According to r²SCAN, Ca3AlSb3 (Pnma) has a volume of 29.7 Å³/atom.

At the r2SCAN+rVV10 level, CdSnAs (R-3m) shows a calculated band gap of 0.00 eV.

At the r2SCAN+rVV10 level, Sc3Si4Bi3 (P4/mmm) (remark: the magnetic order is undecided) shows a largest atomic moment of 0.38 μB, a magnetisation of 0.00 T, a size of the spin polarisation at Fermi level of 0.00 % and a lead of parallel spins over the best other order of 0.0 meV per magnetic atom.

At the r²SCAN level, Mg2Sc2O5 (C2/m) shows a volume of 11.1 Å³/atom.

According to r²SCAN, HgSnAs2 (I-42d) has a net magnetic moment of 0.00 μB/atom.

At the r²SCAN level, CaCoN (P42/mmc) shows a shear modulus of 59 GPa and a Young's modulus of 151 GPa.

At the r²SCAN level, YCr (Pbcm) shows a volume of 23.5 Å³/atom.

At the r2SCAN+rVV10 level, RhZn3As3 (C2/m) shows a formation energy of -0.18 eV/atom.

According to r²SCAN, ZnTi2Te4 (Cm) has a density of 5.81 g/cm³, an energy above competing phases of 95 meV/atom, a cohesive energy of 3.53 eV/atom and a states at Fermi level of 0.08 per eV per atom.

At the r²SCAN level, LaYB8 (P4_2/mnm) (plane: (0 0 1), along: 1 0 0) shows an ideal shear strength of the (001) planes along a of 18.8 GPa and a shear strain at the peak stress of 30 %.

According to r2SCAN+U, LuV2O6 (P-1) has a net magnetic moment of 0.00 μB/atom.

According to r²SCAN, GeSi2O6 (C2/c) has a bulk modulus of 28 GPa.

At the r2SCAN+rVV10 level, Nb2MnH2 (P-3) (spin-paired calculation) shows a formation energy of 0.06 eV/atom.

At the r²SCAN level, Co6Pt2C (Fm-3m) shows a net magnetic moment of 1.14 μB/atom.

According to r²SCAN, SrZn2AsP (P2_1/c) has a density of 5.03 g/cm³, an energy above competing phases of 3 meV/atom and a cohesive energy of 3.02 eV/atom.

At the r²SCAN level, LaTaCuSi (P4/nmm) (remark: the magnetic order is undecided) shows a net magnetic moment of 0.00 μB/atom.

According to r2SCAN+rVV10, Sn2IrO6 (P4_2/mnm) has a density of 8.36 g/cm³, an energy above competing phases of 65 meV/atom and a cohesive energy of 5.08 eV/atom.

At the r2SCAN+rVV10 level, MgW2CoP4 (R3m) shows a volume of 15.2 Å³/atom.

According to r²SCAN, KSrNbVO6 (Fddd) has a formation energy of -2.87 eV/atom.

At the r2SCAN+U level, Li2Zn4Co2Mn3TiO16 (P2_1) (remark: the magnetic order is undecided) shows a largest atomic moment of 2.59 μB, a magnetisation of 0.38 T and a lead of parallel spins over the best other order of 0.0 meV per magnetic atom.

At the r²SCAN level, the (110) surface of NaBaAlTeO6 (F-43m) (remark: may be polar) shows a surface energy of 1.98 J/m2.

At the r²SCAN level, ScMgNi5 (R3m) (remark: the magnetic order is undecided) shows a largest atomic moment of 0.45 μB, a magnetisation of 0.15 T and a size of the spin polarisation at Fermi level of 36 %.

According to r²SCAN, Tl2InTaS5 (P-1) has a net magnetic moment of 0.00 μB/atom.

According to the RPA on formation and cohesion (on r2SCAN's orbitals), zinc-blende copper iodide has a formation energy by the RPA of -0.33 eV per atom and a cohesive energy by the RPA of 2.54 eV per atom. In the lab, CuI (F-43m) shows a formation enthalpy of -67.9 kJ/mol (298.15 K) and a cohesive energy of 124.6 kcal/mol, or 2.702 eV per atom (298 K).

According to r2SCAN+rVV10, Cu2Hg2SnO5 (R-3m) has a density of 8.79 g/cm³, an energy above competing phases of 233 meV/atom, a cohesive energy of 3.51 eV/atom and a states at Fermi level of 0.39 per eV per atom.

According to PBEsol+DMFT at 600 K with J = 0.35 eV and a fixed double counting, paramagnetic, Co2CrSi (Fm-3m) (j: 0.35, double counting: fixed, bands: pbesol, kelvin: 600) has a paramagnet's gap by DMFT of 0.0 eV, a mass enhancement by DMFT of 1.68, an electronic heat capacity coefficient γ by DMFT, per formula unit of 39.9 mJ/(mol K²), a paramagnet's largest lasting local moment along one axis by DMFT of 0.84 μB and a largest instantaneous local moment along one axis by DMFT of 1.93 μB.

At the r²SCAN level, a (010)-oriented surface of FeAsTe (P2_1/c) shows a surface energy of 0.80 J/m2.

At the HSE06 level, K8Pb2O7(O2) (P1) shows a calculated band gap of 2.64 eV.

At the PET-MAD, harmonic, on a structure that the potential relaxed and DFT didn't level, Zr2O4(CO2) (P-1) shows a lowest optical phonon at Γ (negative if imaginary) by a learned potential of 11 cm⁻¹, a highest phonon at Γ without the LO shift by a learned potential of 2339 cm⁻¹, a lowest phonon among the waves that double the cell (negative if imaginary) by a learned potential of -21 cm⁻¹, a most imaginary phonon (negative, or 0 if there is none) by a learned potential of -21 cm⁻¹ and a top of the phonon spectrum by a learned potential of 2339 cm⁻¹.

At the r²SCAN level, HfMnSn2 (Pbam) shows a largest atomic moment of 3.51 μB, a magnetisation of 0.00 T, a size of the spin polarisation at Fermi level of 0.00 % and a lead of parallel spins over the best other order of -30 meV per magnetic atom.

According to r²SCAN, Ba3Mn4Zn4As4Te5 (P-4m2) has a bulk modulus of 48 GPa.

At the r2SCAN+rVV10 level, Rb2CrSe2 (Immm) shows a volume of 30.0 Å³/atom.